DFT results

r2SCAN+rVV10 run on HfTaSe4 (C2/m) finished: total magnetic moment per atom = 0.00 Bohr magnetons per atom
r2SCAN+U run on NiV2O6 (nickel vanadium oxide) (P42/mnm, tetragonal) finished: ΔE_f = -2.01 eV per atom
r2SCAN run on intermetallic Mg5Pd2In4 (Pbam, orthorhombic) finished: crystal density = 5.93 g/cm³, decomposition energy (negative if stable) = -9 meV atom⁻¹, cohesive energy per atom = 2.78 eV per atom, density of states at the Fermi energy = 0.31 per eV per atom
r2SCAN run on Ga7BN8 (Cm, monoclinic) finished: atomic volume = 10.6 Å³/atom
r2SCAN run on L10 MnIr (P4/mmm) finished: ratio of the two largest principal plasma energies (smaller/larger) = 1, solar absorptivity of a planar surface = 38 %, visible light transmittance of a film 10 nm thick = 8 %, plasmonic quality factor −ε_1/ε_2 at 300 nm = 0.86, optical reflectivity at a wavelength of 300 nm = 67 %, polarised reflectance contrast ΔR at 300 nm = 1 points
phonons alone in r2SCAN, at 300 K run on RbLa3Se4 (P63/mmc) finished: r2SCAN electron mean free path at 300 K = 4.3 nm
derived from AMSET without the carriers' screening of phonons (r2SCAN's bands fitted to HSE06's, with spin-orbit coupling), and from the phonons' Boltzmann equation (r2SCAN) run on Ba9Nb2O(CN2)N8 (P-1) finished: peak p-type ZT at 900 K with the lattice thermal conductivity scaled from 300 K = 0.0455
r2SCAN run on ordered LiSn0.5Si0.5S2 (I-42m, tetragonal) finished: clamped-ion permittivity ε_∞ computed with the r2SCAN functional = 7.47
Meep, on r2SCAN+rVV10 run on FeSi-type CoSi finished: WGP ER (λ = 248 nm) = 44.8 dB, WGP transmission T (λ = 248 nm) = 35 %
r2SCAN+U run on Sr5Mn5O13 (strontium manganese oxide) (P4/m, tetragonal) finished: total magnetic moment per atom = 0.00 Bohr magnetons per atom
DD-RSH-CAM with spin-orbit coupling run on ZrSnO4 (zirconium tin oxide) (P2/c, monoclinic) finished: calculated DD-RSH-CAM direct–fundamental gap difference E_g,dir − E_g = 0.07 eV
r2SCAN+DMFT at 600 K with a fixed double counting run on CrCoGe (chromium cobalt germanide) (P63/mmc, hexagonal) finished: resistivity change with the assumed scattering rate scaled by 0.1 = 17 %, thermoelectric power factor S²σ of the paramagnetic phase at 600 K from DMFT = 0.4 μW/(cm K²), paramagnetic-state electron thermal conductivity at 600 K from dynamical mean-field theory = 11.0 W m-1 K-1
Boltzmann equation in r2SCAN run on Cu3AsSe3S (Cm, monoclinic) (remark: without scattering by electrons) finished: lattice thermal conductivity anisotropy ratio κ_max/κ_min at 300 K (BTE, r2SCAN) = 1.11, smallest principal value of the lattice thermal conductivity tensor at 300 K from the Boltzmann transport equation with r²SCAN = 3.69 W m-1 K-1, directionally averaged lattice contribution to the thermal conductivity at 300 K (DFT, r2SCAN) = 3.92 W m-1 K-1
HSE06 run on layered LiNbO2 finished: calculated E_g (direct) = 2.40 eV
r2SCAN run on Ag2ZnSiTe4 (I-4, tetragonal), (101) surface plane finished: surface energy σ = 0.28 J m-2
r2SCAN run on L12 ScRh3 finished: r2SCAN electron-phonon resistivity at 300 K in the lowest-resistivity direction, including any SOC correction = 14.06 uOhm cm
r2SCAN+rVV10 run on intermetallic PdAu3 (I4/mmm, tetragonal), (111) surface plane finished: surface energy σ = 1.56 J m-2
r2SCAN+D4 run on Er4Sb3Te (Pmmm, orthorhombic) finished: atomic volume = 28.4 Å³/atom
Boltzmann equation in r2SCAN+U run on γ-Ni2SiO4 finished: proportion of κ_lat due to intermode phonon tunnelling at 300 K (Boltzmann transport, r²SCAN+U) = 2.00 %, average frequency-normalised phonon broadening at 300 K from r2SCAN+U Boltzmann transport calculations = 1.00 %
AMSET without the carriers' screening of phonons (r2SCAN's bands fitted to HSE06's, without spin-orbit coupling) run on ordered Bi2Te1.5S1.5 (R3m, rhombohedral), temperature: 600, bands: hse06, carriers: holes, doping: 19 finished: AMSET-calculated hole mobility μ_h at 600 K = 30 cm²/Vs, second-best-axis μ_p at 600 K computed with AMSET = 38 cm²/Vs, ratio of POP to total scattering rate for holes in the pristine crystal at T = 600 K = 92 %, polar optical phonon scattering rate of holes in the pure crystal at 600 K = 109.8 per ps, μ_p from AMSET at 600 K and 10¹⁹ holes/cm³ = 26 cm²/Vs, p-type conductivity at p = 10¹⁹ cm⁻³ and 600 K (AMSET) = 42 S/cm
r2SCAN run on intermetallic Ca3Cu4Sn4 (Immm, orthorhombic) finished: compression modulus = 65 GPa
r2SCAN+rVV10 run on Y2O2(O2) (C2/m), (11-1) surface finished: ionization potential = 5.53 eV
r2SCAN run on intermetallic Mn3Co3Ga2 (P-4m2, tetragonal) finished: total magnetic moment per atom = 0.76 Bohr magnetons per atom
r2SCAN run on SrMgCu10 (Pmmm) finished: width of the spectral range with hyperbolic behavior = 0.00 eV, CIELAB chroma C*_ab = 7, lightness index L* = 84.4, a* = 3, CIE 1976 colour parameter b* = 6, smallest principal plasma frequency ħω_p = 4.80 eV
HSE06 run on HgIn4P4S (R3m) finished: atomic volume = 25.8 Å³/atom
r2SCAN run on intermetallic La2Pd2Al (C2/c, monoclinic), (11-1) surface plane finished: surface energy σ = 1.08 J m-2
r2SCAN run on Bi2CoFeO6 (bismuth cobalt iron oxide) (P4mm, tetragonal) finished: crystal density = 7.96 g/cm³, decomposition energy (negative if stable) = 34 meV atom⁻¹, cohesive energy per atom = 4.46 eV per atom
r2SCAN+rVV10 run on Bi6SeO12 (R-3, rhombohedral) finished: total magnetic moment per atom = 0.00 Bohr magnetons per atom
Boltzmann equation in r2SCAN, with Ca's mass set to 87.6 run on perovskite CaSnO3, temperature: 300, grain: 20, mass of: Ca, mass: 87.6 finished: r2SCAN Boltzmann-transport lattice thermal conductivity κ_lat at 300 K, averaged over x, y and z, with the mass of one element artificially changed = 6.28 W m-1 K-1, lattice thermal conductivity along the most conductive direction at 300 K (BTE, r2SCAN, atomic mass of one element changed) = 6.42 W m-1 K-1, lowest directional κ_L at 300 K (r2SCAN, phonon BTE, mass of one element altered) = 6.21 W m-1 K-1, lattice thermal conductivity anisotropy κ_max/κ_min at 300 K with one element's mass changed (BTE, r2SCAN) = 1.03, κ_lat (avg., isotopically pure, 300 K, r2SCAN-BTE, mass of one element modified) = 6.35 W m-1 K-1, average phonon linewidth-to-frequency ratio at 300 K from the r2SCAN Boltzmann transport equation with the mass of one element modified = 2.41 %
r2SCAN run on V5C2 (vanadium carbide) (P-1, triclinic), (1-22) surface plane finished: surface energy σ = 3.16 J m-2
r2SCAN run on ScPt2 (I41/amd) finished: atomic volume = 16.3 Å³/atom
r2SCAN+rVV10 run on SbAsSe3 (P21/c, monoclinic) finished: ΔE_f = -0.19 eV per atom